{"compound": "BCl3 + SiH4 → BHCl2 + SiH3Cl (gas-phase ligand exchange)", "method": "transition-state theory with Eckart tunneling on PW6B95-D3(BJ)//ωB97X-D3(BJ)", "remark": "not checked against measurements", "log10 rate constant (cm3 molecule-1 s-1, 100 °C, high-P limit)": -26.1, "log10 rate constant (cm3 molecule-1 s-1, 200 °C, high-P limit)": -23.3, "log10 rate constant (cm3 molecule-1 s-1, 300 °C, high-P limit)": -21.4, "log10 rate constant (cm3 molecule-1 s-1, 400 °C, high-P limit)": -20.1}
{"compound": "alpha-alumina", "space_group": "R-3c, #167", "system": "Cl-for-O substitution adjacent to an O vacancy, charge 0, spin 1/2, about C1 symmetry, nucleus: Cl with 4 Al at 2.17 to 2.33 Å, part of the defect, 2.27 Å from the atom with the most spin", "method": "DD-PBE0 on HSE06 geometries", "eQV_zz/h for ³⁵Cl [MHz]": 15.0, "local spin population from Voronoi analysis [electrons]": 0.019}
{"compound": "beta-silicon nitride", "system": "N self-interstitial, charge -1, C1 symmetry, local vibrational mode: the 2nd highest of 2 found about its light atoms, mostly of atoms other than the defect's N, in a phonon gap", "method": "r2SCAN meta-GGA", "remark": "its lab check passed, but had no case like this; the structure may be metastable in r2SCAN; the defect has a further local mode, which wasn't calculated; may lie within the host's longitudinal optical band", "Δω_harm (¹⁴N → ¹⁵N at the defect N) [1/cm]": -1.1}
{"compound": "initially unpassivated molybdenum (100) surface with chlorine adsorbed to an areal density of 5.1 atoms/nm²", "system": "reaction 1/2 Cl2(g) → Cl(surface), 0.79 nm² slab cell", "method": "rev-vdW-DF2//r²SCAN+rVV10", "remark": "r2SCAN+rVV10 missed its lab check; a rebuilt layer, which a real surface needn't reach; r2SCAN+rVV10's magnetism here may be an artefact", "coverage-averaged reaction energy, 0 → this coverage [eV]": -3.16, "average reaction energy from 2.5 per nm² to this coverage [eV]": -3.14}
{"compound": "pair of neutral Kr and Ru atoms in vacuum", "system": "lowest state found, impact parameter b = 0, vs. Ecm", "method": "scalar-relativistic CCSD(T)", "remark": "not checked against measurements", "minimum internuclear distance at a collision energy of 3 eV [Å]": 1.984, "minimum internuclear distance at a collision energy of 10 eV [Å]": 1.691, "minimum internuclear distance at a collision energy of 30 eV [Å]": 1.425, "minimum internuclear distance at a collision energy of 100 eV [Å]": 1.143, "minimum internuclear distance at a collision energy of 300 eV [Å]": 0.901, "minimum internuclear distance at a collision energy of 1000 eV [Å]": 0.647}
{"compound": "bare tungsten(110)", "system": "reaction [C4H12NSi]* + MoCp2H2 → H* + [C4H12NSi]MoH(C5H5)2* (MoCp2H2 = bis(cyclopentadienyl)dihydridomolybdenum) at a full inhibitor layer of bis(dimethylamino)dimethylsilane (bound by SiMe2(NMe2)2 → SiC4H12N* + C2H6N*; 1.3 per nm²), in-plane cell area 1.48 nm²", "method": "r²SCAN+rVV10", "remark": "not checked against measurements; other bonds change too", "reaction energy before product desorption, relative to the separated reactants [eV]": -0.30}
{"compound": "YAG (YAG)", "system": "Si-for-Al substitution, at the 24d position, 4 × O at ⟨d⟩ = 1.77 Å", "method": "HSE06 hybrid DFT", "remark": "this method missed its lab check on levels", "PL band width W(300 K) for hole capture by the 0 state [eV]": 0.64}
{"compound": "amorphous In-Ga-Zn oxide (In:Ga:Zn = 5:1:3)", "system": "O atom (bonded to 3 In and 1 Zn at 2.07 to 2.21 Å), defect-free, quenched sample 2", "method": "r²SCAN with semicore states", "remark": "such values missed their lab check; a learned potential made the glass", "¹⁷O C_Q [MHz]": -2.63}
{"compound": "interstitial O in amorphous InGaZnO4 of low density (4.75 g/cm³)", "system": "at a site where it rests at charge 0 as a peroxide ion, with O bonded to In at 2.17 Å, In at 2.25 Å, and O bonded to Zn at 2.09 Å, In at 2.16 Å", "method": "HSE06 hybrid DFT", "remark": "a learned potential made the glass; not checked against measurements, and a related check on crystals missed; a single hole may be bound too weakly; one site in one model; includes a lasting rearrangement of the glass", "effective correlation energy U [eV]": -1.03}
{"compound": "gas-phase H2 activation by Ru(C6H6) through oxidative addition to yield RuH2(C6H6)", "method": "ωB97X-D3(BJ)", "hydrogen-hydrogen internuclear separation in the reacting bond of the second reactant [Å]": 0.76, "Mayer bond order of the reacting H–H bond in the second reactant": 1.00}
{"compound": "substrate-free ZrO2 film 8 cation layers thick, cut parallel to the (100) plane of the tetragonal P42/nmc crystal", "system": "indices w.r.t. 3.6×3.6×5.2 Å cell, 1×2 in-plane repeat, clean", "method": "r²SCAN on r²SCAN+rVV10 geometries", "remark": "not checked against measurements", "total energy of the corresponding bulk phase relative to the bulk m-phase (P21/c) [meV per cation]": 79.8}
{"compound": "aqueous Si-Ge oxidation by CH3CO3H (SiGe cluster model: SiH(SiH3)2-GeH3)", "system": "oxidation in a single elementary step, 1 molar etchant, 3 more waters included explicitly", "method": "ωB97M-V/SMD//B3LYP-D4", "remark": "this method missed its lab check; ωB97M-V's barriers for Ge and SiGe are far above those from measured etch rates", "Gibbs free energy barrier at 25 °C (largest rise from the reactants or any preceding minimum) [kJ/mol]": 126.2, "log10 of the reaction rate per bond in 1/s from the Eyring equation at 25 °C with 1 M etchant": -9.3, "Eyring log(k2/M⁻¹ s⁻¹) per bond at 25 °C and infinite dilution": -9.3}